r²SCAN+rVV10 run on one B atom on free-standing monolayer h-BN with a four-atom hole (one N and its three neighbours) whose 6 rim atoms are replaced by O, at the transition state for passing through (remark: the top is that of leaving the landing site, not of the opening itself; changing places with one of the sheet's atoms may be far easier) finished: ΔE_def of the membrane = 0.01 eV, total magnetization = 1 μ_B